- monoclinic La<sub>2</sub>AgP<sub>2</sub>O (C2/m): r²SCAN+D3(BJ)-ATM volume per atom 21 A^3/atom
- triclinic CuAgZnSiSTe<sub>3</sub> (P1), +1.6% biaxial strain in the (001) plane: PBEsol calculated minimum direct band gap 0.217 eV
- triclinic YPSe<sub>4</sub> (P-1), at 0.5 GPa: HSE06+D3(BJ) volume per atom 25 A^3/atom
- tetragonal MgLa<sub>2</sub>SiO<sub>6</sub> (I4/m): MACE-MPA-0 (machine-learned potential) formation enthalpy -3.3 eV/atom
- tetragonal Rh-Ga compound RhGa<sub>2</sub> (I4/mcm): r2SCAN (remark: doubtful) bulk elastic modulus 134 GPa
- orthorhombic Tl<sub>2</sub>H<sub>2</sub>I<sub>3</sub>Br (Fmm2): LDA volume per atom 28 A^3/atom
- cubic Y-Rh-Pd-Zn compound YRhPdZn (F-43m): HSE06 density of states within about 0.2 eV of the Fermi energy 0.422 states/eV per atom, mean carrier speed at the Fermi energy 5.038 10⁵ m/s
- orthorhombic ScTiNO<sub>2</sub> (I2<sub>1</sub>2<sub>1</sub>2<sub>1</sub>): PBEsol volume per atom 11 A^3/atom
- hexagonal Pt-In compound Pt<sub>3</sub>In (P6<sub>3</sub>/mmc): r²SCAN+SOC formation enthalpy -0.3 eV/atom
- TiMo2TaSi4 (Pmm2): PBEsol bulk elastic modulus 190 GPa
- monoclinic Ba<sub>2</sub>Ca<sub>4</sub>SeS<sub>5</sub> (C2/m): PBEsol+D3(BJ) (remark: doubtful) CBM effective mass 0.41 m0
- orthorhombic ordered Rb<sub>0.6</sub>Li<sub>0.4</sub>I (Imm2), on the lattice of Cs3Li2I5: PBEsol (remark: without LO-TO splitting) top zone-centre optical mode 293 cm^-1